crystal	space group	case	functional	remark	result	measured
platinum ditelluride	P-3m1, #164	spin-orbit: if heavy	the Boltzmann equation for a metal (on r²SCAN's electron-phonon coupling, with PBEsol's spin-orbit correction)	-	phonon-limited resistivity at 300 K in r2SCAN, with any correction for spin-orbit coupling 38.22 μΩ cm; phonon-limited resistivity at 300 K along the best direction 38.10 μΩ cm; ratio of the highest to the lowest resistivity by direction 1.00; mean free path of electrons at 300 K in r2SCAN, with any correction for spin-orbit coupling 7.5 nm; Drude lifetime of the electrons at 300 K in r2SCAN, with any correction for spin-orbit coupling 11.2 fs; resistivity at 300 K of a square wire 8 nm wide in r2SCAN, with any correction for spin-orbit coupling 67.3 μΩ cm	-
Ga2Ti3V2O12	C2/m, #12	-	r²SCAN+U	-	formation energy -2.75 eV/atom	-
ScIn5S9	P63cm, #185	-	r²SCAN+rVV10	-	volume 22.4 Å³/atom	-
MgTeBr	P2/m, #10	-	r²SCAN+rVV10 with independent particles and HSE06's gap, where absorption reaches 1 per μm	by direct transitions alone, 1.65 eV above the indirect gap	photon energy at which absorption reaches 1 per μm 2.70 eV	-
MgIn2As2Se2S2	P-3m1, #164	-	r²SCAN+rVV10	-	calculated band gap 0.00 eV	-
Ni15Ti4O24	P-3m1, #164	-	r²SCAN+U	-	bulk modulus 194 GPa	-
romarchite (tin monoxide)	-	(001) surface	GGA-PBEsol	-	ionization potential 4.34 eV	SnO (P4/nmm): ionisation energy = 4.65 eV (film, p-type, measured in air, photoelectron spectroscopy in air)
GaGe2Si4As	C2/m, #12	-	r²SCAN	-	shear modulus 59 GPa; Young's modulus 141 GPa	-
ScTiSbO6	P42nm, #102	(110) surface	r²SCAN	-	ionization potential 7.81 eV	-
RbNaMgSb	P4/nmm, #129	-	r²SCAN	-	magnetic moment 0.00 μB/atom	-
Cs4Hg3Zn3Ge2Se12	C2, #5	-	r²SCAN	-	volume 31.4 Å³/atom	-
BaCu2	P6/mmm, #191	-	r²SCAN+rVV10	-	magnetic moment 0.00 μB/atom	-
Rb3Po4O12	Im-3m, #229	-	r²SCAN	-	bulk modulus 123 GPa	-
W2RhIr	Pmm2, #25	-	r²SCAN	-	volume 14.7 Å³/atom	-
RhAlSi6	R-3	(02-21) surface	r²SCAN	-	work function 4.50 eV	-
CrB-type vanadium monoboride	-	spin-orbit: if heavy	anisotropic Eliashberg theory in r²SCAN	-	superconducting temperature by anisotropic Eliashberg theory in r2SCAN, with any correction for spin-orbit coupling 0.0 K	-